DFT results

At the LDA level, monoclinic ZrSnS2Se2 (No. 6) (remark: doubtful: it includes the strain energy of another functional's geometry) shows an energy of formation of -0.91 eV per atom.
According to vdW-DF-cx, orthorhombic PtGe2 (No. 58) (remark: doubtful: it includes the strain energy of another functional's geometry) has an energy of formation of -0.36 eV per atom.
At the r²SCAN level, Sn6SiGe3 (Pm) shows an energy of formation of 0.07 eV per atom.
According to GGA-PBE, cubic ordered Ba0.5Sr0.5Zr0.5Ti0.5O3 (No. 216) has an energy of formation of -3.22 eV per atom.
At the GGA-PBEsol level, Hf2TiC3 (P2/m) shows an energy of formation of -0.95 eV per atom.
At the PET-MAD-S 1.6 (machine-learned potential) level, monoclinic W2MoSiGe5 (No. 5) shows an energy of formation of 0.04 eV per atom.
At the PBE+D3(BJ) level, a sheet of Sb4SSeTe4 (Pm) (1 layer) shows an energy of formation of -0.08 eV per atom.
At the GGA-PBE level, orthorhombic GaAl2As3 (No. 71) (remark: doubtful: it includes the strain energy of another functional's geometry) shows an energy of formation of -0.14 eV per atom.
At the rev-vdW-DF2 level, PtSn4-type IrSn4 (remark: doubtful: it includes the strain energy of another functional's geometry) shows an energy of formation of -0.05 eV per atom.
At the GGA-PBE level, rhombohedral Pt4Bi3Sb5 (No. 146) shows an energy of formation of -0.37 eV per atom.
According to PET-OMAD-S (machine-learned potential), an isolated sheet of 4H-PbI2 (1L) (remark: doubtful: it includes the strain energy of another functional's geometry) has an energy of formation of -0.77 eV per atom.
According to MS2, rhombohedral MgSiN2 (No. 166) (remark: doubtful: it includes the strain energy of another functional's geometry) has an energy of formation of -1.02 eV per atom.
According to PET-OMat-S (machine-learned potential), orthorhombic ordered PtIn1.5Al0.5 (No. 65) has an energy of formation of -0.55 eV per atom.
At the MACE-MPA-0 (machine-learned potential) level, tetragonal HfNbC2 (No. 123) shows an energy of formation of -0.80 eV per atom.
At the GGA-PBE level, orthorhombic LiGeNbO5 (No. 62) shows an energy of formation of -2.27 eV per atom.
According to TPSS, monoclinic NaBiTi2O6 (No. 12) (remark: doubtful: it includes the strain energy of another functional's geometry) has an energy of formation of -2.41 eV per atom.